Simulation summary

- YTaC$_2$ (11$\bar{2}$0) (No. 166), film 8.1 angstroms in thickness: RPBE N(E) within ~0.2 eV of E$_F$ 0.300 states/eV per atom
- Ba2N (R-3m), (11-20) surface, 10.1 Å film: GGA-PBE N(E) within ~0.2 eV of E$_F$ 0.451 states/eV per atom
- CaF2-type CoSi$_2$ (110), film 3.8 angstroms in thickness: rev-vdW-DF2 N(E) within ~0.2 eV of E$_F$ 0.609 states/eV per atom
- NiPd, (110) film, about 8 Å thick ({100} on the underlying cubic axes), with Au for the outermost Ni: GGA-PBEsol N(E) within ~0.2 eV of E$_F$ 1.376 states/eV per atom, spin polarisation of the electronic states near the Fermi level -58.23 %, maximum site-projected spin moment 0.820 μB